{"compound": "AgFe2Cl8", "space_group": "C2/m", "method": "HSE", "theoretical smallest direct band-gap energy E_g,dir [eV]": 1.24}
{"compound": "LaIrAuGa2", "space_group": "#129", "method": "r²SCAN", "unscreened plasma frequency [eV]": 4.26, "root-mean-square Fermi velocity [×10⁵ m/s]": 4.66, "ρ_0λ product [×10⁻¹⁶ Ω m²]": 13.4, "lowest Drude plasma frequency [eV]": 2.68, "maximum plasma frequency [eV]": 4.86, "ρλ product along the best axis [×10⁻¹⁶ Ω m²]": 10.4}
{"compound": "AgTiWO6", "space_group": "#15", "method": "r²SCAN", "formation energy from the elements [eV per atom]": -2.11}
{"compound": "Ca3Au2Zn3", "space_group": "#63", "method": "r²SCAN", "DOS at the Fermi level (SOC included) [per eV per atom]": 0.53}
{"compound": "In5Ga6", "space_group": "#12", "method": "r²SCAN", "volume [A^3/atom]": 22.1}
{"compound": "NaCuCo2F8", "space_group": "#65", "method": "r2SCAN+U", "unscreened plasma frequency [eV]": 0.94, "root-mean-square Fermi velocity [×10⁵ m/s]": 0.79, "ρ_0λ product [×10⁻¹⁶ Ω m²]": 59.6, "lowest Drude plasma frequency [eV]": 0.35, "maximum plasma frequency [eV]": 1.36, "ρλ product along the best axis [×10⁻¹⁶ Ω m²]": 37.5}
{"compound": "IrZnSn4", "space_group": "C2/m", "method": "r²SCAN", "volume [A^3/atom]": 21.6}
{"compound": "Zr3Rh2Cu", "space_group": "#65", "method": "r²SCAN", "elastic stiffness constant C11 [GPa]": 209, "elastic stiffness constant C12 [GPa]": 122, "elastic stiffness constant C13 [GPa]": 141, "elastic stiffness constant C22 [GPa]": 213, "elastic stiffness constant C23 [GPa]": 139, "elastic stiffness constant C33 [GPa]": 202}